First-principles data

Sr in R-3m | r2SCAN | ω_p: 1.92 eV | rms band velocity at the Fermi level: 2.62 ×10⁵ m/s | product of resistivity and mean free path: 46.7 ×10⁻¹⁶ Ω m² | lowest plasma frequency ω_p: 1.79 eV | largest principal plasma frequency: 2.15 eV | ρ × λ (best axis): 44.6 ×10⁻¹⁶ Ω m²
Ni14GaSn in P4/mmm | r2SCAN | ω_p: 4.22 eV | rms band velocity at the Fermi level: 2.73 ×10⁵ m/s | product of resistivity and mean free path: 10.4 ×10⁻¹⁶ Ω m² | lowest plasma frequency ω_p: 3.79 eV | largest principal plasma frequency: 4.42 eV | ρ × λ (best axis): 9.81 ×10⁻¹⁶ Ω m²
La2Fe5Co12 in R-3m | r2SCAN | ω_p: 2.98 eV | rms band velocity at the Fermi level: 2.41 ×10⁵ m/s | product of resistivity and mean free path: 20.4 ×10⁻¹⁶ Ω m² | lowest plasma frequency ω_p: 2.95 eV | largest principal plasma frequency: 2.99 eV | ρ × λ (best axis): 20.0 ×10⁻¹⁶ Ω m²
Sr2YAu4Ga3 in P-4m2 | r2SCAN | ω_p: 3.84 eV | rms band velocity at the Fermi level: 5.49 ×10⁵ m/s | product of resistivity and mean free path: 19.0 ×10⁻¹⁶ Ω m² | lowest plasma frequency ω_p: 2.85 eV | largest principal plasma frequency: 4.25 eV | ρ × λ (best axis): 15.5 ×10⁻¹⁶ Ω m²
Co2PdPt4Cu in P4mm | r2SCAN | ω_p: 6.14 eV | rms band velocity at the Fermi level: 4.86 ×10⁵ m/s | product of resistivity and mean free path: 7.59 ×10⁻¹⁶ Ω m² | lowest plasma frequency ω_p: 4.45 eV | largest principal plasma frequency: 6.82 eV | ρ × λ (best axis): 5.96 ×10⁻¹⁶ Ω m²
DyIrSi in Pnma | r2SCAN | ω_p: 2.80 eV | rms band velocity at the Fermi level: 4.01 ×10⁵ m/s | product of resistivity and mean free path: 26.5 ×10⁻¹⁶ Ω m² | lowest plasma frequency ω_p: 2.34 eV | largest principal plasma frequency: 3.20 eV | ρ × λ (best axis): 19.9 ×10⁻¹⁶ Ω m²
La4ZnAl3 in R-3m | r2SCAN | ω_p: 2.77 eV | rms band velocity at the Fermi level: 3.43 ×10⁵ m/s | product of resistivity and mean free path: 30.6 ×10⁻¹⁶ Ω m² | lowest plasma frequency ω_p: 2.66 eV | largest principal plasma frequency: 2.82 eV | ρ × λ (best axis): 27.6 ×10⁻¹⁶ Ω m²
Sc2Mg3Hf2 in Cmmm | r2SCAN | ω_p: 2.72 eV | rms band velocity at the Fermi level: 2.69 ×10⁵ m/s | product of resistivity and mean free path: 20.4 ×10⁻¹⁶ Ω m² | lowest plasma frequency ω_p: 1.99 eV | largest principal plasma frequency: 3.03 eV | ρ × λ (best axis): 16.9 ×10⁻¹⁶ Ω m²
Au6In in R-3 | r2SCAN | ω_p: 8.02 eV | rms band velocity at the Fermi level: 12.4 ×10⁵ m/s | product of resistivity and mean free path: 9.75 ×10⁻¹⁶ Ω m² | lowest plasma frequency ω_p: 7.77 eV | largest principal plasma frequency: 8.14 eV | ρ × λ (best axis): 9.75 ×10⁻¹⁶ Ω m²
La4RuCu in C2/c | r2SCAN | ω_p: 2.33 eV | rms band velocity at the Fermi level: 2.33 ×10⁵ m/s | product of resistivity and mean free path: 22.9 ×10⁻¹⁶ Ω m² | lowest plasma frequency ω_p: 2.15 eV | largest principal plasma frequency: 2.58 eV | ρ × λ (best axis): 18.8 ×10⁻¹⁶ Ω m²
WRhPt2 in Pmmn | r2SCAN | ω_p: 3.52 eV | rms band velocity at the Fermi level: 3.31 ×10⁵ m/s | product of resistivity and mean free path: 15.2 ×10⁻¹⁶ Ω m² | lowest plasma frequency ω_p: 2.27 eV | largest principal plasma frequency: 4.33 eV | ρ × λ (best axis): 11.4 ×10⁻¹⁶ Ω m²
LaMg3Ni in P2_1/m | r2SCAN | ω_p: 3.10 eV | rms band velocity at the Fermi level: 4.06 ×10⁵ m/s | product of resistivity and mean free path: 22.2 ×10⁻¹⁶ Ω m² | lowest plasma frequency ω_p: 2.62 eV | largest principal plasma frequency: 3.43 eV | ρ × λ (best axis): 18.6 ×10⁻¹⁶ Ω m²
FeRhAl2 in I4/mmm | r2SCAN | ω_p: 3.79 eV | rms band velocity at the Fermi level: 5.61 ×10⁵ m/s | product of resistivity and mean free path: 21.1 ×10⁻¹⁶ Ω m² | lowest plasma frequency ω_p: 3.58 eV | largest principal plasma frequency: 3.88 eV | ρ × λ (best axis): 20.3 ×10⁻¹⁶ Ω m²
Ti3PdPt2In2Al in Amm2 | r2SCAN | ω_p: 2.51 eV | rms band velocity at the Fermi level: 4.54 ×10⁵ m/s | product of resistivity and mean free path: 37.2 ×10⁻¹⁶ Ω m² | lowest plasma frequency ω_p: 0.32 eV | largest principal plasma frequency: 4.30 eV | ρ × λ (best axis): 12.8 ×10⁻¹⁶ Ω m²
Tl2CuS6 in C2/c | r²SCAN+rVV10 | ω_p: 0.84 eV | rms band velocity at the Fermi level: 1.66 ×10⁵ m/s | product of resistivity and mean free path: 124 ×10⁻¹⁶ Ω m² | lowest plasma frequency ω_p: 0.67 eV | largest principal plasma frequency: 1.06 eV | ρ × λ (best axis): 82.3 ×10⁻¹⁶ Ω m²
Ta3RhPt2 in P4/mmm | r2SCAN | ω_p: 6.15 eV | rms band velocity at the Fermi level: 6.09 ×10⁵ m/s | product of resistivity and mean free path: 8.46 ×10⁻¹⁶ Ω m² | lowest plasma frequency ω_p: 5.09 eV | largest principal plasma frequency: 6.61 eV | ρ × λ (best axis): 7.21 ×10⁻¹⁶ Ω m²